First-principles data

We ran r²SCAN on HSE06 geometries on a pair made of niobium substituting for hafnium and sulfur substituting for oxygen (Nb(Hf)–S(O)) in monoclinic HfO2 (P21/c, No. 14) (charge -1, spin 1, on the O site with 3 Hf at a mean 2.08 Å, about C1 symmetry, nucleus: Hf with 6 O at 2.04 to 2.34 Å and 1 S at 2.37 Å, 4.41 Å from the atom with the most spin) and found that its spin density integrated over the atom's Voronoi cell is 0.024 electrons.
When a pair made of gallium substituting for silicon and a carbon vacancy defect (Ga(Si)–Vac(C)) in 4H-SiC (4H polytype, charge 0, spin 1/2, on the hexagonal site of Si and the quasi-cubic site of C, about Cs symmetry, nucleus: Si with 3 C at 1.87 to 1.91 Å, 3.19 Å from the atom with the most spin, mean of 2 alike) is calculated with r²SCAN on HSE06 geometries, the spin density integrated over the atom's Voronoi cell is 0.105 electrons.